Simulation summary

formula  symmetry  system  theory  density of states within about 0.4 eV of the Fermi level [states/eV per atom]
NbPd9Al2  P4/mmm, tetragonal  neutral Pd vacancy defect (site 2 of 4), 48 atoms/cell  WC  0.429
Ta3MoS7Se  R3m, rhombohedral  neutral Ta vacancy defect (site 3 of 3), 36 atoms/cell  HSEsol  0.446
SrZn5  P6/mmm, hexagonal  Ga-for-Zn substitution (6-fold site), 1 out of 30  HSEsol  0.315
Au6AgIn2Sb  Cm, monoclinic  neutral Au vacancy defect (next to 1 Ag, 5 Au, 3 In and 1 Sb), 30 atoms/cell  DFT-HSE06  0.274